Calculated properties

At the PBE level, the monoclinic ordered W₀.₅Mo₀.₅Si₂ (1 0 0) surface (C2/m, No. 12) (7.9 Å film) shows an average distance from each atom to its closest neighbor of 2.551 Å, a film thickness (nucleus to nucleus) of 6.354 Å and a shortest interatomic distance of 2.541 Å.

According to PBEsol, the (010) surface of InGaAlP3 (Imm2) (5.9 Å film) has an average distance from each atom to its closest neighbor of 2.389 Å, a film thickness (nucleus to nucleus) of 4.501 Å and a shortest interatomic distance of 2.340 Å.

At the PBEsol level, the hexagonal SnPt (101̄0) surface (10.7 Å film) shows an average distance from each atom to its closest neighbor of 2.699 Å, a film thickness (nucleus to nucleus) of 9.237 Å and a shortest interatomic distance of 2.684 Å.

At the PBE level, a thin (100)-oriented layer of Ta₃B₂ (about 9 Å thick, with V for the outermost Ta) shows an average distance from each atom to its closest neighbor of 2.148 Å, a vertical distance between the top and bottom atoms of 7.773 Å and a first-neighbor distance from a substitutional site to the film's host atoms of 2.204 Å.

According to PBE, the orthorhombic Al₂InPAs₂ (1 0 0) surface (Imm2, No. 44) (8.2 Å film) has an average distance from each atom to its closest neighbor of 2.447 Å, a film thickness (nucleus to nucleus) of 6.724 Å and a shortest interatomic distance of 2.347 Å.

According to PBEsol, the polar orthorhombic ZrO₂ (1 0 0) surface (7.9 Å film) (remark: doubtful: the cells may differ in a second way, such as a distortion that only some of them made, so their differences needn't come from the stated change) has an average distance from each atom to its closest neighbor of 2.021 Å and a shortest interatomic distance of 2.015 Å.

According to r2SCAN, the (001) surface of rock-salt ZrN (Fm-3m) (11.4 Å film) has an average distance from each atom to its closest neighbor of 2.253 Å, a film thickness (nucleus to nucleus) of 9.311 Å and a shortest interatomic distance of 2.190 Å.

According to PBE+D3(BJ), a sheet of TaNbO2S2 (Cm) (2 layers) has an average distance from each atom to its closest neighbor of 2.186 Å, a vertical distance between the top and bottom atoms of 9.133 Å and an average interlayer spacing of 5.724 Å.

At the PBEsol level, the trigonal GaInBP₃ (112̄0) surface (P3m1, No. 156) (5.6 Å film) shows an average distance from each atom to its closest neighbor of 2.172 Å, a film thickness (nucleus to nucleus) of 4.548 Å and a shortest interatomic distance of 1.915 Å.

According to PBEsol, the tetragonal CoAgCaAs₂ (1 0 0) surface (I4̄m2, No. 119) (4.1 Å film) has an average distance from each atom to its closest neighbor of 2.427 Å, a film thickness (nucleus to nucleus) of 3.906 Å and a shortest interatomic distance of 2.268 Å.

According to PBEsol, a thin (112̄0)-oriented layer of Mg₂SrCO (about 8 Å thick (on the ordered crystal's own axes), with Ba for the outermost Sr) has an average distance from each atom to its closest neighbor of 2.158 Å and a vertical distance between the top and bottom atoms of 6.636 Å.

According to r²SCAN+D3(BJ), a two-dimensional structure of hexagonal SnSSe (P6₃mc, No. 186) (1 layer) has an average distance from each atom to its closest neighbor of 2.627 Å, a vertical distance between the top and bottom atoms of 3.042 Å and a length of lattice vector a of 3.739 Å.

According to PBEsol, the monoclinic In₂Cu₃ScO₆ (0 1 0) surface (C2/m, No. 12) (9.8 Å film) has an average distance from each atom to its closest neighbor of 1.884 Å, a film thickness (nucleus to nucleus) of 8.080 Å and a shortest interatomic distance of 1.797 Å.

At the PBEsol level, the (010) surface of NiSi (Pmmn) (6.5 Å film) shows an average distance from each atom to its closest neighbor of 2.299 Å, a film thickness (nucleus to nucleus) of 4.826 Å and a shortest interatomic distance of 2.261 Å.

At the PBEsol level, the (001) surface of Ni3Ga4 (C2/m) (13.7 Å film) shows an average distance from each atom to its closest neighbor of 2.381 Å, a film thickness (nucleus to nucleus) of 12.03 Å and a shortest interatomic distance of 2.342 Å.

At the PBE+D3(BJ) level, a two-dimensional structure of monoclinic VScAs₂Br₂ (Pm, No. 6) (2 layers) shows an average distance from each atom to its closest neighbor of 2.506 Å, a vertical distance between the top and bottom atoms of 9.503 Å and an average interlayer spacing of 6.147 Å.

According to PBEsol, a thin (110)-oriented layer of InP (about 8 Å thick, with Sb for the outermost P) has an average distance from each atom to its closest neighbor of 2.573 Å, a vertical distance between the top and bottom atoms of 7.528 Å and a first-neighbor distance from a substitutional site to the film's host atoms of 2.742 Å.

At the PBE level, the orthorhombic MgCaF₄ (0 1 0) surface (Cmmm, No. 65) (3.6 Å film) shows an average distance from each atom to its closest neighbor of 2.097 Å, a film thickness (nucleus to nucleus) of 2.460 Å and a shortest interatomic distance of 2.070 Å.

According to PBEsol, the (110) surface of LiBi (P4/mmm) (9.4 Å film) has an average distance from each atom to its closest neighbor of 3.029 Å, a film thickness (nucleus to nucleus) of 6.877 Å and a shortest interatomic distance of 3.001 Å.

According to rev-vdW-DF2, a two-dimensional structure of CdCl2-type NiI₂ (R3̄m, No. 166) (3 layers) (remark: not the ground state) has an average distance from each atom to its closest neighbor of 2.721 Å, a vertical distance between the top and bottom atoms of 16.11 Å and an average interlayer spacing of 6.539 Å.

At the PBEsol level, the (101) surface of ThCr2Si2-type SrCo2P2 (I4/mmm) (7.1 Å film) shows an average distance from each atom to its closest neighbor of 2.329 Å, a film thickness (nucleus to nucleus) of 6.012 Å and a shortest interatomic distance of 2.106 Å.

According to PBE, the monoclinic Rh₄Ru₃ (1 0 0) surface (C2/m, No. 12) (13.4 Å film) has an average distance from each atom to its closest neighbor of 2.627 Å, a film thickness (nucleus to nucleus) of 12.40 Å and a shortest interatomic distance of 2.543 Å.

According to PBEsol, the (010) surface of Cd5HgSe3Te3 (Cm) (13.4 Å film) has an average distance from each atom to its closest neighbor of 2.647 Å, a film thickness (nucleus to nucleus) of 11.91 Å and a shortest interatomic distance of 2.577 Å.

According to PBE, the monoclinic ReNbSi₄ (1 0 0) surface (C2/m, No. 12) (11.9 Å film) has an average distance from each atom to its closest neighbor of 2.531 Å, a film thickness (nucleus to nucleus) of 10.85 Å and a shortest interatomic distance of 2.421 Å.

At the PBEsol level, the monoclinic In₃PAsSb (0 1 0) surface (Cm, No. 8) (8.7 Å film) shows an average distance from each atom to its closest neighbor of 2.595 Å, a film thickness (nucleus to nucleus) of 7.458 Å and a shortest interatomic distance of 2.517 Å.

According to PBE, a (111) film of CeSn3 (about 8 Å thick, with La for the outermost Ce) has an average distance from each atom to its closest neighbor of 3.307 Å, a vertical distance between the top and bottom atoms of 5.654 Å and a first-neighbor distance from a substitutional site to the film's host atoms of 3.269 Å.

According to PBE, the rocksalt InSe (1 1 0) surface (8.4 Å film) has an average distance from each atom to its closest neighbor of 2.835 Å, a film thickness (nucleus to nucleus) of 6.665 Å and a shortest interatomic distance of 2.712 Å.

At the PBEsol level, the (10-11) surface of 3R-CaSi2 (R-3m) (9.7 Å film) shows an average distance from each atom to its closest neighbor of 2.578 Å, a film thickness (nucleus to nucleus) of 7.355 Å and a shortest interatomic distance of 2.360 Å.

According to PBE, the orthorhombic MgCO₃ (1 1 0) surface (Pnma, No. 62) (4.7 Å film) has an average distance from each atom to its closest neighbor of 1.421 Å, a film thickness (nucleus to nucleus) of 4.391 Å and a shortest interatomic distance of 1.244 Å.

According to PBEsol, the (11-20) surface of Mn2NiAuSb2 (R3m) (6.4 Å film) has an average distance from each atom to its closest neighbor of 2.510 Å, a film thickness (nucleus to nucleus) of 4.900 Å and a shortest interatomic distance of 2.404 Å.

According to PBEsol, a thin (100)-oriented layer of NiPdGe₂ (about 9 Å thick (on the ordered crystal's own axes), with Pt for the outermost Ni) has an average distance from each atom to its closest neighbor of 2.425 Å, a vertical distance between the top and bottom atoms of 7.305 Å and a first-neighbor distance from a substitutional site to the film's host atoms of 2.417 Å.

At the r2SCAN level, the (110) surface of zinc-blende GaP (F-43m) (5.8 Å film) shows an average distance from each atom to its closest neighbor of 2.335 Å, a film thickness (nucleus to nucleus) of 4.252 Å and a shortest interatomic distance of 2.318 Å.